Simulation summary

We ran PBEsol on HSE06 geometries on interstitial Os in diamond cubic Si in Fd-3m (charge +1, spin 1/2, about D2d symmetry) (remark: sensitive to the k-mesh) and found that its net spin on all the Os atoms is 0.28 electrons and its net spin on all the Si atoms is 0.73 electrons.